Computed values

unfunctionalized NiAl(110), ordered monolayer of the thiol C12H26S (R-SH → RS* + ½ H2, R = dodecyl) by optB88-vdW on rev-vdW-DF2 geometries (remark: not checked against measurements; a small difference, which magnifies errors) => grafting energy per additional molecule between grafting densities of 3.46 and 4.33 nm⁻² (negative = favourable) -2.3 eV
Si(111), with one OH on each top Si atom, ordered monolayer of the silanetriol C10H7F17O3Si (O-H* + R-Si(OH)3 → O-Si(OH)2R* + H2O, R = 1H,1H,2H,2H-perfluorodecyl) by r2SCAN+rVV10 on rev-vdW-DF2 geometries (remark: not checked against measurements; the silanes aren't cross-linked; a small difference, which magnifies errors) => grafting energy per additional molecule between grafting densities of 2.23 and 2.61 nm⁻² (negative = favourable) -1.7 eV, grafting energy per additional molecule between grafting densities of 2.61 and 3.13 nm⁻² (negative = favourable) -2.0 eV